At the r2SCAN meta-GGA level, a Si substitutional on P (site 3 of 3) in Ga3BP3Sb (No. 25) (site fraction 1/12) shows a substitutional energy of 0.58 eV.
At the PBEsol+D3 level, AgBS2 (I-42d) shows a calculated widest band gap in the vicinity of the Fermi level of 1.806 eV and a calculated energy gap between occupied and unoccupied states of 1.806 eV.
According to LAK, RhAl (No. 166) has a volume per atom of 13.6 Å^3/atom.
According to WC, ZrHO (F-43m) (remark: doubtful: it includes the strain energy of another functional's geometry) has an E_mix (ref. ZrH2 and ZrO2, both Fm-3m) of 221.6 meV atom⁻¹.
According to DFT (PBE), a (10-10)-oriented TaGeC2 surface (No. 186) (5.6 Å thick film) has a calculated band gap E_g of 0.00 eV.
According to HSE06@PBE, vacancy-ordered double perovskite Rb2SnBr6 has a calculated energy gap between occupied and unoccupied states of 2.317 eV.
According to HSE06@PBE, a two-dimensional (2D) nanosheet of HfPt2S6 (No. 162) (1L nanosheet) has a CBM depth below vacuum of 4.36 eV.
According to MACE-MPA-0 (machine-learned potential), Mg8SnSi2Ge (I4/mmm) has a bulk modulus of 51 GPa.
According to DFT (PBE), a neutral F interstitial in wurtzite GaN (36 atoms per supercell) (remark: doubtful) has a net spin magnetization integrated over the cell of 0.002 μB and a highest spin moment of any atom of 0.000 μB.
According to DFT (PBE), a Ge substitutional on As in CaAs2O6 (No. 162) (site fraction 1/6) has a net spin magnetization integrated over the cell of 1 μB and a highest spin moment of any atom of 0.084 μB.
According to r²SCAN+rVV10, the neutral Sc vacancy in LiCoSc2 (No. 225) (32-atom cell, chemical potentials of the pure elements) has a defect formation enthalpy ΔH_f of 2.30 eV.
According to rVV10, AlGa2N3 (No. 42) has a volume per atom of 14.0 Å^3/atom.
According to MACE-MPA-0 (machine-learned potential), Ge2BiSbSe5 (No. 8) has a formation enthalpy of -0.25 eV per atom.
According to PET-MAD-S 1.6 (machine-learned potential), ZrTi3O8 (No. 121) has a volume per atom of 10.3 Å^3/atom.
At the DFT (PBEsol) level, CdGa2O4 (R3m) (remark: doubtful) shows an orientationally averaged effective hole mass (harmonic average) of 1.931 m_e.
According to GFN1-xTB (tight binding), a Re substitutional on Mo (site 3 of 3) in WMo3S8 (No. 25) (site fraction 1/6) (remark: doubtful: it relaxed to a cell whose proportions differ from the given one's by over 8%) has a calculated widest band gap in the vicinity of the Fermi level of 0.742 eV and a calculated energy gap between occupied and unoccupied states of 0.000 eV.